Computed values

compound & space group & system & functional & remark & result \\
\hline
AlN & - & (Sc$_{\mathrm{Al}}$–N$_{\mathrm{i}}$) defect complex, charge -1, Cs symmetry, local vibrational mode: the highest of 2 & PBEsol at r²SCAN's lattice & - & wave number within the harmonic approximation 1116 cm-1 \\
a-InGaZnO$_{4}$ surface at a coverage of 6.9 OH/nm² & - & band of the W-F stretch of F bonded to W (the higher in wavenumber of 2 such; one mode per cell) at the reacting site after the step O-H* + O-WF5* → (O)2WF4* + HF (earlier: WF6 binds at O-H and loses F as HF), 1.2 nm² cell & r²SCAN+rVV10 & such values missed their lab check in r2SCAN+rVV10; one small patch, and a learned potential made the glass; the product may have lower forms & wave number (harmonic) 692 cm-1; harmonic frequency ω of the deuterated analog (D for H) 688 cm-1 \\
Ru(0001) (clean) & - & band of the antisymmetric C-H stretch of CH3 bonded to Si (2 modes per cell) at the reacting site after the step SiHMe3 → SiMe3* + H*, 1.0 nm² cell & PBEsol & such values missed their lab check in r2SCAN+rVV10; the product may have lower forms & intensity-weighted average harmonic wavenumber 3036 cm-1 \\
α-cristobalite SiO2(101) with 4.9 single silanols per nm² & - & band of the bend of OH bonded to Hf and Si (mixed with the Si-O stretch of O bonded to Hf and Si; 2 modes per cell) at the reacting site after the step O-HfBr3* + NH3 → O-HfBr2(NH2)* + HBr (earlier: HfBr4 binds at O-H and loses Br as HBr), 1.6 nm² cell & PBEsol & such values missed their lab check in r2SCAN+rVV10; another conformer than in r2SCAN+rVV10; the product may have lower forms & intensity-weighted average harmonic wavenumber 1005 cm-1 \\
Si(100)-(2×1), with one NH2 and one H on each dimer, and every NH2 on the same side of the row & - & band of the bend of NH bonded to Hf and Si (mixed with the N-C stretch of CH3 bonded to N; 2 modes per cell) at the reacting site after the step N-H* + Hf(NEtMe)4 → N-Hf(NEtMe)3* + HNEtMe, 1.2 nm² cell & rev-vdW-DF2 & the product may have lower forms & intensity-weighted average harmonic wavenumber 971 cm-1 \\
2H-WSe$_{2}$ & - & (O$_{\mathrm{Se}}$–H$_{\mathrm{i}}$) defect complex, 2H polytype, at the measured lattice, charge +1, C3v symmetry, local vibrational mode: the 3rd highest of 4 & PBEsol & - & wave number within the harmonic approximation 472 cm-1 \\
hydroxylated monoclinic HfO2(-111), with 2.3 terminal OH and 2.3 bridging OH per nm² & - & band of the bend of OH bonded to two Hf (the 2nd highest in wavenumber of 3 such; one mode per cell) at the reacting site before the step O-H* + O-HfCl3* → (O)2HfCl2* + HCl (earlier: HfCl4 binds at O-H and loses Cl as HCl), 1.3 nm² cell & rev-vdW-DF2 & such values missed their lab check in r2SCAN+rVV10 & wave number (harmonic) 936 cm-1 \\
hydroxylated monoclinic ZrO$_{2}$(001) (bridging OH density 7.5 nm⁻²) & - & band of the bend of OH bonded to two Zr (mixed with the rock of CH3 bonded to Si; the lower in wavenumber of 2 such; 3 modes per cell) at the reacting site after the step O-H* + SiMe3(NMe2) → O-SiMe3* + HNMe2, 1.1 nm² cell & r²SCAN+rVV10 & such values missed their lab check in r2SCAN+rVV10; the product may have lower forms; less sure, as it couples to atoms that were held & intensity-weighted average harmonic wavenumber 634 cm-1; harmonic frequency ω of the deuterated analog (D for H) 502 cm-1 \\
GaAs & - & (As$_{\mathrm{Ga}}$–Be$_{\mathrm{Ga}}$) defect complex, charge +1, Cs symmetry, local vibrational mode: the 3rd highest of 3 & HSE06 at r²SCAN's lattice & - & harmonic wavenumber for a supercell of 64 lattice sites with single-k-point sampling 426 cm-1 \\
C-type Y$_{2}$O$_{3}$ & - & (N$_{\mathrm{O}}$–Si$_{\mathrm{Y}}$) defect complex, charge +3, C1 symmetry, local vibrational mode: the 3rd highest of 5 & HSE06 at r²SCAN's lattice & its lab check passed, but had no case like this & wave number within the harmonic approximation 872 cm-1 \\
bixbyite In$_{2}$O$_{3}$ & - & (N$_{\mathrm{O}}$–Zn$_{\mathrm{In}}$) defect complex, charge +3, C1 symmetry, local vibrational mode: the 2nd highest of 3, an asymmetric O-N-O stretch & HSE06 at r²SCAN's lattice & its lab check passed, but had no case like this & wave number within the harmonic approximation 1077 cm-1 \\
OH-terminated α-Al$_{2}$O$_{3}$(0001) with 15.3 bridging OH nm⁻² & - & band of the bend of OH bonded to two Al (the highest in wavenumber of 3 such; 6 modes per cell) at the reacting site before the step O-H* + HfBr4 → O-HfBr3* + HBr, 1.4 nm² cell & rev-vdW-DF2 & such values missed their lab check in r2SCAN+rVV10 & intensity-weighted average harmonic wavenumber 905 cm-1 \\
bare Ta(110) & - & band of the bend of CH bonded to two C and two Ta (mixed with the skeletal bend at CH bonded to two C and two Ta; the 9th highest in wavenumber of 9 such; one mode per cell) at the reacting site after the step RuCp2 → Ru(C5H5)* + C5H5*, 1.2 nm² cell & rev-vdW-DF2 & such values missed their lab check in r2SCAN+rVV10; the product may have lower forms & wave number (harmonic) 701 cm-1 \\
wurtzite GaN & P63mc & Ca on Ga's site next to interstitial Be, charge +1, C1 but nearly Cs symmetry, local vibrational mode: the 7th highest of 9 found about its light atoms, mostly of atoms other than the defect's Be, in a phonon gap & r2SCAN & its lab check passed, but had no case like this; further local modes may be missing & wave number within the harmonic approximation 500 cm-1 \\
MgO & Fm-3m & B on Mg's site next to Ti on Mg's site, charge -1, Cs symmetry, local vibrational mode: the only one, mainly a stretch of O-B & r2SCAN & its lab check passed, but had no case like this & wave number within the harmonic approximation 1062 cm-1; ω$_{harm}$ (defect B: ¹¹B → ¹⁰B) 1089 cm-1; ω$_{harm}$ (¹⁶O→¹⁸O, one O at 1.37 Å from defect B) 1035 cm-1 \\
CdTe & - & (In$_{\mathrm{Cd}}$–P$_{\mathrm{Te}}$) defect complex, charge 0, C3v symmetry, local vibrational mode: the 2nd highest of 2, 2-fold degenerate & r2SCAN & - & wave number within the harmonic approximation 289 cm-1; harmonic wavenumber for a supercell of 64 lattice sites with single-k-point sampling 290 cm-1 \\